With r2SCAN meta-GGA, we obtain for an In atom (bonded to 5 O at 2.09 to 2.29 Å) in amorphous indium-zinc oxide (2:1 In:Zn) (quenched sample no. 2, free of defects) (remark: such values missed their lab check, which had only other elements; a learned potential made the glass) a ¹¹⁵In nuclear quadrupole coupling constant (C_Q) of -110 MHz and an electric field gradient asymmetry parameter of 0.34.
Calculations on N(CH3)2 transfer from adsorbed MoO(N(CH3)2) to the Mo(321) surface (leaving adsorbed MoO) with rev-vdW-DF2 yield a Mo-N bond length in the transition state (breaking bond) of 2.75 Å, an imaginary frequency of the transition state (magnitude, rigid slab) of 216 cm⁻¹, a net Bader charge of the adsorbate at the transition state of -1.24 e and a ZPE correction to Ea,fwd of -0.04 eV.